* barium nickel fluoride (BaNiF6), (11-20)-oriented slab, slab thickness of about 11 Å: BEEF-vdW theoretical lowest direct bandgap 1.276 eV
* tetragonal cesium palladium mercury chloride (Cs2PdHgCl6) (I4/mmm), (100)-oriented surface, 11.1 Å thick: HSE06 theoretical lowest direct bandgap 2.704 eV